First-principles data

| formula | space group | system | functional | remark | result |
|---|---|---|---|---|---|
| AgScSe2 | P42/m | - | DFT (PBEsol) | - | elastic stiffness c44 -0.49 GPa |
| SnTiCa2O6 | Fm-3m, #225 | - | r2SCAN+rVV10 | - | cell volume per atom 12 Å^3/atom |
| Sn3Pd12Cr | P4/mmm, #123 | - | DFT (r2SCAN) | - | net magnetic moment μ 0.2 Bohr magnetons per atom |
| AlMnNb | P63/mmc, #194 | ferromagnetic (11-20) sheets with alternating magnetization | DFT (PBEsol) | - | D_calc 6.615 g/cm^3; ⟨dNN⟩ 2.566 angstrom |
| C9Cl5N | P-1, #2 | - | r2SCAN+D3(BJ) | - | directionally averaged hole effective mass (harmonic mean) 2.447 m_0 |
| PtSn3S7Te | R3m, #160 | +1% [0001] uniaxial strain | hybrid DFT (HSE06) | - | theoretical VBM–CBM gap 1.1 eV |
| NaGaTe2 | Cccm | - | HSEsol | - | theoretical VBM–CBM gap 1.1 eV |
| NbLaBa2O6 | C2/m, #12 | - | DFT (r2SCAN) | - | theoretical VBM–CBM gap 3.6 eV |
| PbSnGe2 | Pmc21, #26 | - | DFT (r2SCAN) | - | DOS near EF (about ±0.2 eV) 0.063 states/eV per atom |
| C10H4F2O2S | Pnma, #62 | - | TASK | doubtful: the result may have an error that comes from the set-up or the analysis | electron band mass 5.49 m_0 |
| HfTi3C3Si | R3m | +0.5% uniaxial strain along [0001] | DFT (PBEsol) | - | cell volume per atom 12 Å^3/atom |
| PtSn2S4Se2 | C2/m, #12 | - | DFT (PBEsol) | - | theoretical VBM–CBM gap 0.5 eV |